DFT results

intermetallic TiNiIn (space group P6₃/mmc, hexagonal), same cell size and shape as TiPtIn
functional: r²SCAN
total magnetic moment per atom: 0.29 Bohr magnetons per atom

intermetallic MgSrPdAg (space group R3m, rhombohedral)
functional: HSE
electronic density of states near the Fermi level (within about 0.2 eV): 0.314 states/eV per atom
avg. Fermi velocity v_F: 9.090 10⁵ m/s

Cs₂SeCl₄Br₂ (space group I4/mmm, tetragonal), +3% (001) biaxial strain, out-of-plane dimension fixed
functional: DSH
calculated band-gap energy: 4.12 eV

calcium yttrium sulfide CaYS₂ (space group R3̄m, rhombohedral)
functional: GGA-PBEsol
room-temperature resistivity: 19.6 uOhm cm